First-principles data

tetragonal Mo$_5$Pt$_4$ (I4/mmm), Vac$_{Pt}^{0}$, supercell of 27 atoms by SG4 -> electronic DOS in a window of about ±0.4 eV centered on the Fermi energy 0.873 states/eV per atom
orthorhombic Y$_7$Ni$_2$Se$_2$ (Imm2) by HISS -> electronic DOS in a window of about ±0.4 eV centered on the Fermi energy 0.586 states/eV per atom
HfRh6Ge3P (P-6m2), neutral H interstitial, 33-atom cell by DFT-HSE06 -> electronic DOS in a window of about ±0.4 eV centered on the Fermi energy 0.319 states/eV per atom
tetragonal Sr$_3$Ru$_4$Sn$_4$ (I$\bar{4}$2m), Vac$_{Ru}^{0}$, supercell of 33 atoms by DFT-PBEsol -> electronic DOS in a window of about ±0.4 eV centered on the Fermi energy 0.675 states/eV per atom
Ti2Ir3Rh3 (P-6m2) by HSEsol -> electronic DOS in a window of about ±0.4 eV centered on the Fermi energy 0.567 states/eV per atom
trigonal Hf$_6$GeAs$_2$ (P31m), Ti$_{Hf}$ (12-fold site), 1-in-18 replacement by DFT-HSE06 -> electronic DOS in a window of about ±0.4 eV centered on the Fermi energy 0.308 states/eV per atom
tetragonal VNbO$_4$ (I$\bar{4}$m2) by DFT-PBEsol -> electronic DOS in a window of about ±0.4 eV centered on the Fermi energy 0.537 states/eV per atom, spin polarization near E$_F$ 87.69 %, largest local spin magnetic moment μ$_{spin}$ 1.434 μ_B
trigonal MgRhGa (P31m), Vac$_{Rh}^{0}$ (next to 6 Ga and 3 Mg), supercell of 27 atoms by r²SCAN+rVV10 -> electronic DOS in a window of about ±0.4 eV centered on the Fermi energy 0.366 states/eV per atom